{"formula": "FeCo2Ni", "sg": "I-4m2", "xc": "r²SCAN+SOC", "iron orbital moment m_orb for S ∥ c [μB]": 0.052, "orbital moment μ_L of Fe for spins parallel to the a axis [μB]": 0.048}
{"formula": "V3AuN", "sg": "Cmmm", "xc": "r²SCAN+SOC", "gold orbital moment m_orb for S ∥ c [μB]": 0.009}
{"formula": "Y2Co3Ni", "sg": "R-3m", "xc": "r²SCAN+SOC", "orbital moment μ_L of Y for spins parallel to the a axis [μB]": -0.010, "orbital moment μ_L of Ni for spins parallel to the a axis [μB]": 0.016}
{"formula": "MnNb3Se6", "sg": "P6_322", "xc": "r²SCAN+SOC", "manganese orbital moment m_orb for S ∥ c [μB]": 0.012, "orbital moment μ_L of Mn for spins parallel to the a axis [μB]": 0.023}
{"formula": "Ba2SrRhO6", "sg": "Fm-3m", "xc": "r²SCAN+SOC", "rhodium orbital moment m_orb for S ∥ c [μB]": 0.011, "oxygen orbital moment m_orb for S ∥ c [μB]": 0.006, "orbital moment μ_L of Rh for spins parallel to the a axis [μB]": 0.012, "orbital moment μ_L of O for spins parallel to the a axis [μB]": 0.006}
{"formula": "KFeSe2", "sg": "C2/c", "xc": "r²SCAN+SOC", "orbital magnetic moment of iron with spins along the b axis [μB]": 0.068, "orbital contribution to the Fe magnetic moment with spins oriented along [1 0 0.42] [μB]": 0.067}
{"formula": "Na2PbVCl6", "sg": "R3", "xc": "r²SCAN+SOC", "lead orbital moment m_orb for S ∥ c [μB]": -0.008, "orbital moment μ_L of Pb for spins parallel to the a axis [μB]": -0.009}
{"formula": "Fe2RhPd9", "sg": "P4/mmm", "xc": "r²SCAN+SOC", "iron orbital moment m_orb for S ∥ c [μB]": 0.059, "rhodium orbital moment m_orb for S ∥ c [μB]": 0.131, "orbital moment μ_L of Fe for spins parallel to the a axis [μB]": 0.067, "orbital moment μ_L of Rh for spins parallel to the a axis [μB]": 0.158}
{"formula": "LaRu3Ga2", "sg": "P6/mmm", "xc": "r²SCAN+SOC", "lanthanum orbital moment m_orb for S ∥ c [μB]": -0.010, "ruthenium orbital moment m_orb for S ∥ c [μB]": 0.073, "gallium orbital moment m_orb for S ∥ c [μB]": -0.002, "orbital moment μ_L of La for spins parallel to the a axis [μB]": -0.018, "orbital moment μ_L of Ru for spins parallel to the a axis [μB]": 0.073, "orbital moment μ_L of Ga for spins parallel to the a axis [μB]": -0.003}
{"formula": "Ti3CrIr2", "sg": "P4/mmm", "xc": "r²SCAN+SOC", "chromium orbital moment m_orb for S ∥ c [μB]": 0.002, "iridium orbital moment m_orb for S ∥ c [μB]": 0.004, "orbital moment μ_L of Cr for spins parallel to the a axis [μB]": 0.006, "orbital moment μ_L of Ir for spins parallel to the a axis [μB]": 0.001}
{"formula": "CoIrGaAl", "sg": "F-43m", "xc": "r²SCAN+SOC", "cobalt orbital moment m_orb for S ∥ c [μB]": 0.002, "iridium orbital moment m_orb for S ∥ c [μB]": 0.008, "orbital moment μ_L of Co for spins parallel to the a axis [μB]": 0.038, "orbital moment μ_L of Ir for spins parallel to the a axis [μB]": 0.011}
{"formula": "NbMnGaC", "sg": "P-3m1", "xc": "r²SCAN+SOC", "manganese orbital moment m_orb for S ∥ c [μB]": 0.022, "gallium orbital moment m_orb for S ∥ c [μB]": 0.000, "orbital moment μ_L of Mn for spins parallel to the a axis [μB]": 0.019, "orbital moment μ_L of Ga for spins parallel to the a axis [μB]": -0.002}
{"formula": "K3Sc2CrSe6", "sg": "C2/m", "xc": "r²SCAN+SOC", "orbital moment μ_L of Cr for spins parallel to the a axis [μB]": 0.002, "orbital magnetic moment of chromium with spins along the b axis [μB]": 0.002}
{"formula": "MnThBr6", "sg": "P-31m", "xc": "r²SCAN+SOC", "orbital contribution to the Mn magnetic moment with spins oriented along [0.04 0.04 1] [μB]": 0.014, "orbital contribution to the Mn magnetic moment with spins oriented along [1 1 −0.04] [μB]": 0.015}
{"formula": "VCrRh2", "sg": "P4/mmm", "xc": "r²SCAN+SOC", "vanadium orbital moment m_orb for S ∥ c [μB]": -0.003, "chromium orbital moment m_orb for S ∥ c [μB]": -0.003, "rhodium orbital moment m_orb for S ∥ c [μB]": 0.003, "orbital moment μ_L of V for spins parallel to the a axis [μB]": -0.010, "orbital moment μ_L of Cr for spins parallel to the a axis [μB]": 0.003, "orbital moment μ_L of Rh for spins parallel to the a axis [μB]": 0.005}
{"formula": "Y2Co2Sn", "sg": "C2/c", "xc": "r²SCAN+SOC", "orbital contribution to the Y magnetic moment with spins oriented along [1 0 0.18] [μB]": -0.004, "orbital contribution to the Co magnetic moment with spins oriented along [1 0 0.18] [μB]": 0.089}